Task: estimate the r²SCAN result for P on O's site in InGaZnO4 (P2/m) (Ga and Zn ordered in rows, charge +1, on the O site with 2 Ga at 1.90 Å and 2 Zn at 1.99 to 2.34 Å) (remark: such values missed their lab check).
Answer: O 1s binding energy shift relative to defect-free bulk in the initial-state approximation (single atom 1.7 Å from the defect centre) 1.27 eV, initial-state chemical shift of the O 1s binding energy with respect to the defect-free host, averaged over 2 atoms located 2.9 Å from the center of the defect 0.03 eV, initial-state ΔE_B(O 1s), defective minus perfect crystal, for a single atom 3.2 Å from the defect centre (lower signed value of 2 site types there) 0.04 eV, average initial-state O 1s core-level shift (CLS, binding-energy scale) from pristine bulk for 2 atoms in the shell 3.2 Å from the defect center, higher in value of the shell's 2 environments 0.28 eV, initial-state ΔE_B(O 1s), defective minus perfect crystal, for a single atom 3.3 Å from the defect centre (lower signed value of 2 site types there) 0.29 eV and initial-state O 1s core-level binding energy shift relative to the pristine crystal for an atom 3.3 Å from the defect center (higher value of 2 inequivalent site types at that distance) 0.77 eV

Q: What does r2SCAN+rVV10 give for the reaction O-[C3H9Si]* + Si2Cl6 → O-Si(SiCl3)Cl2* + [C3H9Si]Cl at a full inhibitor layer of (dimethylamino)trimethylsilane (bound by SiMe3(NMe2) + H* → SiC3H9* + C2H7N; 0.7 per nm²) on SiOCH, modeled as methylated amorphous SiO2 with 2.8 Si-CH3 and 1.4 OH per nm² (cell footprint 1.45 nm²) (remark: not checked against measurements; an unconfirmed saddle; one patch of a glass that a learned potential made; the slab may have a lower form)?
A: The E_TS relative to the separated reactants is 1.95 eV and the E_a from the adsorbed state is 2.45 eV.